| Compound | Case | Method | Remark | Result |
|---|---|---|---|---|
| amorphous In-Ga-Zn oxide (In:Ga:Zn = 3:1:2) | O atom (bonded to 3 In and 1 Ga; 3.25 Å from the defect) at an O vacancy (charge 0; the missing O was bonded to 2 In, 1 Ga and 1 Zn; nearest metals Ga at 1.5 Å, In at 1.9 Å, Zn at 2.0 Å, In at 2.6 Å and Ga at 3.0 Å) | LAK on r2SCAN geometries | such values missed their lab check; a learned potential made the glass | quadrupole coupling C_Q of ¹⁷O -2.58 MHz |
| amorphous phase of In-Ga-Zn-O with 4:1:1 cation stoichiometry | O atom (bonded to 3 In and 1 Ga; 2.82 Å from the defect) at an O vacancy holding one H (charge +1; as H on metal; the missing O was bonded to 2 In and 2 Ga; nearest metals Ga at 1.8 Å, Ga at 2.0 Å, In at 2.3 Å, In at 2.4 Å and Ga at 3.4 Å) | r2SCAN meta-GGA | such values missed their lab check; a learned potential made the glass | quadrupole coupling C_Q of ¹⁷O 1.91 MHz; field-gradient asymmetry η 0.89 |
| amorphous phase of In-Ga-Zn-O with 1:1:2 cation stoichiometry | O atom (bonded to 3 In and 1 Zn; to 2 In and 1 Zn without the defect; 3.44 Å from the defect) at interstitial H (charge +1; as a hydroxyl; nearest metals Zn at 2.6 Å, In at 2.6 Å, In at 2.8 Å, Zn at 2.8 Å and Ga at 3.0 Å) | r2SCAN meta-GGA | such values missed their lab check; a learned potential made the glass | quadrupole coupling C_Q of ¹⁷O 2.06 MHz; field-gradient asymmetry η 0.36 |
| In-Ga-O in the amorphous phase (In:Ga at. ratio 3:1) | O atom (neighbours Ga at 1.82 Å (which has 4 O), In at 2.08 Å (5 O), In at 2.13 Å (5 O); 2.39 Å from the defect) at an O vacancy (charge +2; the missing O was bonded to 4 In; nearest metals In at 2.4 Å, In at 2.5 Å, In at 2.6 Å, In at 3.1 Å and In at 3.2 Å) | LAK on r2SCAN geometries | such values missed their lab check; a learned potential made the glass; includes a lasting rearrangement of the glass | quadrupole coupling C_Q of ¹⁷O 4.63 MHz; field-gradient asymmetry η 0.17 |
| a-InGaZnO4 at a low density of 4.75 g/cm³ | O atom (bonded to 2 In and 1 Zn at 1.91 to 2.10 Å), pristine structure from quench run 7 | LAK on r2SCAN geometries | such values missed their lab check; a learned potential made the glass | quadrupole coupling C_Q of ¹⁷O 4.41 MHz |
| In-Ga-O in the amorphous phase (In:Ga at. ratio 1:1) | O atom (bonded to 3 In and 1 Ga; 3.12 Å from the defect) at an O vacancy (charge 0; the missing O was bonded to 1 In and 2 Ga; nearest metals Ga at 1.4 Å, Ga at 1.6 Å, In at 2.6 Å, In at 3.8 Å and In at 3.9 Å) | HSE06 on r2SCAN geometries | such values missed their lab check; a learned potential made the glass | quadrupole coupling C_Q of ¹⁷O 4.88 MHz |
| amorphous In-Ga-Zn oxide (In:Ga:Zn = 2:1:2) | O atom (bonded to 2 In and 2 Zn; 3.44 Å from the defect) at interstitial H (charge -1; as a hydroxyl; nearest metals In at 2.6 Å, Zn at 2.7 Å, In at 2.7 Å, In at 2.7 Å and In at 2.8 Å) | LAK on r2SCAN geometries | such values missed their lab check; a learned potential made the glass; it may ionize in a larger cell; metals trap two of the electrons, and in HSE06 such forms are almost never as stable as charge +1; includes a lasting rearrangement of the glass | quadrupole coupling C_Q of ¹⁷O -1.54 MHz |
| In-Zn-O in the amorphous phase (In:Zn at. ratio 1:3) | O atom (neighbours Zn at 1.84 Å (which has 3 O), Zn at 2.01 Å (4 O), Zn at 2.08 Å (4 O), Zn at 2.35 Å (5 O); 3.54 Å from the defect) at an O vacancy (charge +2; the missing O was bonded to 1 In and 3 Zn; nearest metals In at 2.1 Å, Zn at 2.3 Å, Zn at 2.7 Å, Zn at 3.1 Å and Zn at 3.2 Å) | LAK on r2SCAN geometries | such values missed their lab check; a learned potential made the glass | quadrupole coupling C_Q of ¹⁷O 3.26 MHz; field-gradient asymmetry η 0.30 |
| amorphous In-Ga-Zn oxide (In:Ga:Zn = 10:1:1) | O atom (bonded to 3 In and 1 Ga; 3.79 Å from the defect) at interstitial H (charge +1; as a hydroxyl; nearest metals Zn at 2.2 Å, In at 2.6 Å, In at 2.7 Å, In at 2.8 Å and In at 2.9 Å) | r2SCAN meta-GGA | such values missed their lab check; a learned potential made the glass; the sign means little, as η is near 1 | quadrupole coupling C_Q of ¹⁷O 0.61 MHz; field-gradient asymmetry η 0.92 |
| amorphous In-Ga oxide (In:Ga = 1:2) | O atom (bonded to 3 Ga at 1.86 to 1.96 Å), defect-free, quenched sample 1 | r2SCAN with semicore states | such values missed their lab check; a learned potential made the glass | quadrupole coupling C_Q of ¹⁷O 5.00 MHz |
| amorphous phase of In-Ga-Zn-O with 2:2:1 cation stoichiometry | O atom (bonded to 1 In and 2 Ga; 2.71 Å from the defect) at interstitial H (charge -1; as H on metal; nearest metals Zn at 1.8 Å, In at 1.8 Å, Ga at 2.5 Å, Ga at 3.1 Å and In at 3.2 Å) | LAK on r2SCAN geometries | such values missed their lab check; a learned potential made the glass; usually not the lowest form at this charge | quadrupole coupling C_Q of ¹⁷O 5.17 MHz |
| amorphous phase of In-Ga-Zn-O with 1:3:6 cation stoichiometry | O atom (bonded to 4 Zn; 3.34 Å from the defect) at an O vacancy (charge 0; the missing O was bonded to 1 Ga and 3 Zn; nearest metals Ga at 1.6 Å, Zn at 1.6 Å, Zn at 1.9 Å, Zn at 2.5 Å and Zn at 3.3 Å) | HSE06 on r2SCAN geometries | such values missed their lab check; a learned potential made the glass | quadrupole coupling C_Q of ¹⁷O -1.02 MHz |